* beta-silicon nitride, P_{N} defect, 6h N site, charge +1, 1 unpaired electron, no free-carrier scattering, 1e20 defects/cm³, averaged over directions: HSE06 (partly with r2SCAN force constants) + T-matrix and Boltzmann transport (remark: the same calculation in r2SCAN missed its lab check on dopants that give free carriers; leaves out scattering by the defect's spin or reorientation; this method makes the pure crystal's conductivity far too high) lattice thermal conductivity at 300 K (with only the defect's mass change) 165 W/(m K)
* trisilylamine adsorbed on W(110), with half a layer of O in threefold hollows (2×1), coverage 0.88 × 10¹⁴ cm⁻², molecular state: r2SCAN+rVV10 (remark: not checked against measurements; at best metastable, as a reacted form is lower in r2SCAN+rVV10) adsorption energy (negative if bound) -0.99 eV